Calculated properties

| formula | space group | theory | resistivity at 300 K [μΩ cm] |
|---|---|---|---|
| Sn₄YYb | No. 38 | DFT-r2SCAN | 27 |
| LaAl2Si2 | P-3m1 | DFT-PBEsol | 19 |
| Li5In2Al2 | P-3m1 | DFT-r2SCAN | 11 |
| AsBi₂SeTh₂ | No. 99 | DFT-PBEsol | 11 |
| AuBaCsHg₃ | No. 156 | DFT-PBEsol | 89 |
| PtSiTh | No. 109 | DFT-r2SCAN | 109 |
| Al₂OsTc | No. 129 | DFT-r2SCAN | 29 |
| InOSc₃ | No. 221 | DFT-r2SCAN | 33 |